DFT results

Crystal	Space group	Case	Functional	Remark	Result
bare Ru(0001) surface	-	C atom (in C13H17HfO; bonded to H, 2 C and Hf; one of 6 alike) of reacted Hf(MeCp)2Me(OMe) (split into C13H17HfO (on Ru) and CH3 (on Ru)), coverage 0.63 per nm²	r2SCAN+rVV10	other products may be lower	C–H bond length 1.08 Å; C-C bond length (min) 1.40 Å; longest C-C bond distance 1.43 Å; C–Hf bond length 2.51 Å; height above the topmost non-hydrogen atom of the adsorbate-free surface 4.2 Å
SiC (polytype 3C, space group F-43m, dopant Sb, Si-site dopant occupancy 6.25%, concentration 3.0×10²¹ cm⁻³)	-	periodic array of neutral dopants, at the undoped r2SCAN lattice, no spin-orbit coupling	r²SCAN	not checked against measurements	electron Fermi energy (E<sub>F</sub> − E<sub>c</sub>) from the unperturbed host band structure at the same carrier concentration 0.960 eV; electronic density of states at E<sub>F</sub> from the undoped band structure, rigidly filled with the same number of conduction electrons 5.6e+21 per eV per cm³
initially bare CoSi2(111), ending in a Si-Co-Si trilayer, after adsorbing 0.9 H per nm²	-	1.10 nm² cell	r2SCAN+rVV10	-	average Bader charge, before surface modification, on surface Co atoms that receive 1 added H -1.02 e; mean Bader charge of surface Co bonded to 1 added H, after modification -0.83 e; average initial length of the Co–Si back bonds left unbroken by the modification, for surface Co atoms that bond to 1 added H 2.287 Å; average backbond length to Si after the modification for surface Co bound to 1 of the added H (intact backbonds only) 2.315 Å
Si(100)-(2×1), with one Cl on each dimer atom	-	reaction Mo(CO)6 → Mo(CO)5* + CO, 1.18 nm² cell, gas at 10 Pa	transition-state theory on optB88-vdW//r2SCAN+rVV10	r2SCAN+rVV10 missed its lab check on sticking probabilities	Arrhenius activation energy E<sub>a</sub> with the adsorbed state as initial state, T = 250 °C 1.45 eV; log10 of the surface reaction rate constant relative to the adsorbed state, k in s⁻¹, T = 250 °C -0.5; base-10 logarithm of the reverse rate coefficient in s⁻¹ at 250 °C 7.4; base-10 logarithm of the reactive sticking coefficient, 250 °C -13.8
3C-carborundum	F-43m	substitutional erbium impurity at the silicon site	r2SCAN with HSE06 band edges	such peaks were too low in GaN; this method missed its lab check on levels	vertical emission energy for radiative electron capture by the 0 state 0.66 eV
Sc-doped wurtzite AlN with Sc on 16.7% of cation sites	-	(0001) film at 0% biaxial strain, one quasi-random Al40Sc8N48 cell	LDA	the same calculation in HSE06 missed its lab check	computed band gap E<sub>g</sub> (counting any defect levels) 3.72 eV
a-SiO<sub>2</sub> in the dried state (surface concentration of free OH: 1.4/nm²) with Si sites that are strained and exposed	-	reaction [C2H6N]* + MoO2Cl2 → Cl* + [C2H6N]MoO2Cl at a full inhibitor layer of (dimethylamino)trimethylsilane (bound by SiMe3(NMe2) → SiC3H9* + C2H6N*; 0.7 per nm²), 1.45 nm² cell, gas at 10 Pa	transition-state theory on HSE06-D3(BJ)//r2SCAN+rVV10	not checked against measurements; one patch of a glass that a learned potential made; the slab has a lower form; with estimated vibrations	log10 of the net rate per site in s⁻¹ at 250 °C, ignoring competing reactions -12.2; log10 of the net rate per site in s⁻¹ at 400 °C, ignoring competing reactions -9.5; log10 of the net rate per site in s⁻¹ at 550 °C, ignoring competing reactions -7.8
H-elimination step cyclo[CCCH<sub>2</sub>CH<sub>2</sub>CCHCH<sub>2</sub>CH]* → cyclo[CCCH<sub>2</sub>CH<sub>2</sub>CCCH<sub>2</sub>CH]* + H* on an Rh(211) slab	-	-	r2SCAN+rVV10//rev-vdW-DF2	the same calculation in rev-vdW-DF2 missed its lab check; the slab's lower magnetic state isn't used	reaction barrier measured from the adsorbed reactant 0.28 eV
gas-phase reaction PEt3 → PHEt2 + C2H4	-	-	CCSD(T)//PBE0-D3(BJ)	not checked against measurements	ΔH_298K for the reaction 111.6 kJ/mol
amorphous Si<sub>3</sub>N<sub>4</sub>, surface groups: 4.3 NH<sub>2</sub>/nm² + 4.3 NH/nm²	-	reaction [C5H7O2]* + Mo(NMe2)4 → NMe2* + [C5H7O2]Mo(NMe2)3 (Mo(NMe2)4 = tetrakis(dimethylamido)molybdenum) at a full inhibitor layer of acetylacetone (enol) (bound by Hacac + NH2* → C5H7O2* + NH3; 3.4 per nm²), 1.16 nm² cell, gas at 10 Pa	transition-state theory on optB88-vdW//r2SCAN+rVV10	not checked against measurements; from a constrained structure, not a true saddle; its edge-sharing tetrahedra may be unusually reactive; one patch of a glass that a learned potential made; the slab has a lower form; with estimated vibrations	Arrhenius activation energy E<sub>a</sub> with the adsorbed state as initial state, T = 250 °C 5.54 eV; log10 of the surface reaction rate constant relative to the adsorbed state, k in s⁻¹, T = 250 °C -40.3; base-10 logarithm of the reactive sticking coefficient, 250 °C -49.2
HfF<sub>4</sub>(100) with a single HfF<sub>4</sub> unit added	-	ligand transfer F* + AlCl(CH3)2 → Cl* + AlF(CH3)2, which hands Cl to the added Hf atom (originally bonded to 6 F), 1.52 nm² cell	ωB97M-V//r2SCAN+rVV10	not checked against measurements	adsorption energy before reaction (negative if bound) -1.69 eV; reaction energy ΔE = E(separated products) − E(separated reactants) 0.03 eV; ΔE<sub>rxn</sub> (separated reactants → adsorbed products, before desorption) -1.90 eV; desorption energy of the product molecule 1.94 eV
O vacancy occupied by two H in amorphous In-Ga-Zn oxide with In:Ga:Zn = 10:1:1	-	mean over sites	HISS + transition-state theory with r2SCAN prefactors	a learned potential made the glass; not checked against measurements; in r2SCAN it would probably ionise first at some sites; a larger cell would probably lower r2SCAN's barrier at most sites	log10 k, k in s⁻¹, for the lowest-barrier conversion of two H on metals into one H on metal and one hydroxyl, charge state 0, 100 °C -8.2; log10 k, k in s⁻¹, for the lowest-barrier conversion of two H on metals into one H on metal and one hydroxyl, charge state 0, 250 °C -2.0; log10 k, k in s⁻¹, for the lowest-barrier conversion of two H on metals into one H on metal and one hydroxyl, charge state 0, 400 °C 1.4
amorphous-phase InGaZnO<sub>4</sub>	-	O atom (bonded to 2 Ga and 2 Zn at 1.87 to 2.06 Å), defect-free, quenched sample 8	r²SCAN	such values missed their lab check; a learned potential made the glass; the sign means little, as η is near 1	¹⁷O quadrupolar coupling constant C_Q -2.60 MHz; quadrupolar asymmetry 0.98
InAs (space group F-43m) doped with 2.8×10²⁰ cm⁻³ O occupying 1.56% of the As sublattice	-	periodic array of neutral dopants, at the undoped r2SCAN+rVV10 lattice, no spin-orbit coupling	LAK on r2SCAN geometries	not checked against measurements; its carriers are neither clearly free nor bound	change in VBM energy due to doping, with the host atom cores as reference -0.025 eV; fraction of spectral weight preserved at the valence band edge 96 %; atom-projected weight of O at the valence band edge E<sub>V</sub> 0.4 %
Pca2₁ HfO<sub>2</sub> with Ba on 6.25% and Mo on 6.25% of the cation sites	-	stress-free, one quasi-random Hf28Ba2Mo2O64 cell, single domain, axis 1 the long one and 3 along the polarization as counted from fluorite	LDA	not checked against measurements; uncertain, as one strain is very soft	d<sub>33</sub> -4.2 pm/V; d<sub>31</sub> -4.9 pm/V; d<sub>32</sub> -0.2 pm/V; d<sub>15</sub> -2.2 pm/V; d<sub>24</sub> 10.7 pm/V
gas-phase reaction CH3CH2CH2CH3 → CH3CHCHCH3 + H2	-	-	ωB97M-V//PBE0-D3(BJ) in PySCF	not checked against measurements	ΔH_298K of reaction 120.4 kJ/mol
an isolated pair of neutral Mn and Fe atoms	-	lowest electronic state found, relative to the separate atoms	scalar-relativistic MP2	not checked against measurements	E<sub>int</sub> at R = 0.25 Å 7158.6 eV; E<sub>int</sub> at R = 0.3 Å 4589.3 eV; E<sub>int</sub> at R = 0.35 Å 3109.0 eV; E<sub>int</sub> at R = 0.4 Å 2202.1 eV; E<sub>int</sub> at R = 0.45 Å 1568.9 eV; E<sub>int</sub> at R = 0.5 Å 1089.3 eV
layer of N adatoms on the Si-terminated TiSi(210) surface (b < c < a setting)	-	0.97 nm² cell	rev-vdW-DF2	the surface itself rearranges; the thin slab's top layer has slid	φ (coverage 14.4 nm⁻²) 5.06 eV; Bader net charge per adsorbed species (mean) at 14.4/nm² -1.84 e
gas-phase NH<sub>2</sub>⁺ formation via e⁻ + SiF(NH<sub>2</sub>) → SiF + NH<sub>2</sub>⁺ + 2e⁻	-	-	PBE0-D3(BJ)//ωB97X-D3(BJ)	not checked against measurements	thermochemical reaction threshold ΔE(0 K) 15.60 eV
decomposition of chemisorbed or physisorbed CH<sub>3</sub>CH(CH<sub>3</sub>)NCHCHNC(CH)CH<sub>3</sub> to surface-bound CH<sub>3</sub>C(CH)NCHCHNC(CH<sub>3</sub>)CH<sub>3</sub> and H on Al/Ni-terminated NiAl(110)	-	-	rev-vdW-DF2	-	C-H bond length in the transition state (breaking bond) 1.79 Å; ν‡ (magnitude of the imaginary frequency, fixed slab) 394 cm^-1; net Bader charge of the adsorbate at the transition state -1.94 e; zero-point energy correction to the forward activation energy -0.16 eV
gas-phase dissociative ionization e⁻ + ScMe2 → ScMe + CH3⁺ + 2 e⁻	-	-	CCSD(T)//ωB97X-D3(BJ)	not checked against measurements	thermochemical reaction threshold ΔE(0 K) 12.31 eV
Σ99 (557)[1-10] symmetric tilt grain boundary in diamond-cubic Ge	-	-	r²SCAN	from thin grains and few k-points, so it can be tenths of an eV off; a lower structure may exist; may depend on the cell's size	position of the highest occupied level relative to the bulk valence band edge -0.19 eV; lowest unoccupied level relative to the bulk conduction band minimum -0.02 eV
clean Si(001)-(2×1)	-	reaction AsH3(g) → AsH2* + H* (dissociative adsorption; AsH2 goes to the Si atom and H to the Ge atom) at neighbouring atoms of two dimers in one row (bare Si and bare Ge), 2.36 nm² cell	transition-state theory on rev-vdW-DF2//r2SCAN+rVV10	r2SCAN+rVV10 missed its lab check on barriers; a state with two lone dangling bonds may have a lower, spin-polarized form	log10 r (r in s⁻¹ per free site), from the gas phase at 1 Torr and 600 °C 4.4; log10 r (r in s⁻¹ per free site), from the gas phase at 1 Torr and 800 °C 4.1; log10 r (r in s⁻¹ per free site), from the gas phase at 1 Torr and 1000 °C 3.9; log10[k(400 °C)/s⁻¹], starting from the adsorbed state 10.0; log10[k(600 °C)/s⁻¹], starting from the adsorbed state 10.6; log10[k(800 °C)/s⁻¹], starting from the adsorbed state 10.9
H loss from Ta(NH<sub>2</sub>)F* to give Ta(NH)F* and H* on the N-terminated (10-11) facet of epsilon-TaN	-	-	rev-vdW-DF2	this method puts whole depositions too far uphill	ΔE<sub>r</sub> (each adsorbed species calculated separately) -0.92 eV
an N dangling bond (backed by three Ga) near the interface of Al2O3 on Al0.25Ga0.75N(0001)	-	1.0 Å into the Al0.25Ga0.75N from interface 2, the N face, (000-1), of Al0.25Ga0.75N against Al2O3, total charge 0, reaction: N• + H2 → N-H + H	RPBE	one path at one site in one model; the start was held apart, and is no minimum; not checked against measurements	ΔE<sub>IS</sub> vs. DB⁰ + H<sub>2</sub>(g) 0.97 eV
the reaction SiF(CH3)3* → Si(CH3)3* + F* on W(110)	-	-	optB88-vdW//rev-vdW-DF2	not checked against measurements	ΔE<sub>r</sub> (each adsorbed species calculated separately) -0.29 eV
Σ5 (210)[001] symmetrical tilt grain boundary of CsCl-type RuAl with interstitial hydrogen	-	0.84 solute atoms per nm²	r²SCAN	not checked against measurements	segregation energy relative to the equivalent site in bulk RuAl (negative if bound), most stable site -0.41 eV
a-In–Ga–Zn–O with cation ratio In:Ga:Zn = 4:1:1	-	O atom (bonded to 4 In; 2.56 Å from the defect) at interstitial H (charge -1; as H on metal; nearest metals In at 1.8 Å, In at 2.0 Å, In at 2.4 Å, In at 3.2 Å and In at 3.6 Å)	r²SCAN	not checked against measurements; a learned potential made the glass; the structure isn't a minimum in HSE06; usually not the lowest form at this charge; includes a lasting rearrangement of the glass; without the cell's charged background, about 0.2 eV higher per unit of positive charge; with the core hole its sign may differ	O 1s BE shift (initial state only) vs. mean O BE of the defect-free film 0.04 eV; initial-state contribution to the O 1s binding energy shift, referenced to the same atom with no defect present -0.12 eV
adsorbed Cu cluster of size n = 3 on an isolated MoS<sub>2</sub> monolayer with a 1/16 fraction of S vacancies in its top S plane	-	lowest form found, unreacted with the surface	rev-vdW-DF2	the same calculation in r2SCAN+rVV10 missed its lab check; each separated part has a vacancy of its own	average adatom–adatom binding energy per atom of the cluster, isolated-adatom reference (positive = attractive) -0.31 eV; energy cost of splitting off one atom as an isolated adatom 0.07 eV
solid Ga3(CH4N)3H6 (CH4N has SMILES C[NH-])	-	molecular crystal, space group Pna21, 4 formula units per primitive cell	rev-vdW-DF2	-	crystal density 1.819 g cm⁻³; smallest lattice constant 5.274 Å; lattice constant along the cell axis of intermediate length 8.615 Å; greatest of the three unit-cell edge lengths 24.548 Å
pristine (0001) facet of α-phase Al<sub>2</sub>O<sub>3</sub>	-	C atom (bonded to H and 2 C; one of 4 alike) of intact adsorbed benzotriazole, coverage 0.73 per nm²	r2SCAN ΔSCF on r2SCAN+rVV10 geometries	not checked against measurements; less sure, as electrons probably drifted into a level that the hole pulls down	core-level C 1s binding-energy shift (relative to C bonded to H and 2 C in gaseous benzotriazole, 1.38 and 1.41 Å from its heavy neighbours) -0.41 eV; final-state (screening) part of the C 1s shift (relative to C bonded to H and 2 C in gaseous benzotriazole, 1.38 and 1.41 Å from its heavy neighbours) -0.73 eV
gaseous MoEtCl	-	name: chloro(ethyl)molybdenum	ωB97M-V//ωB97X-D3(BJ)	-	Mo(4d) character of the hole left by vertical ionisation 57 %; Mo(5s) character of the hole left by vertical ionisation 28 %; Cl(3p) character of the hole left by vertical ionisation 7 %; C(2p) character of the hole left by vertical ionisation 4 %; root-mean-square radius of the orbital emptied on vertical ionisation 1.6 Å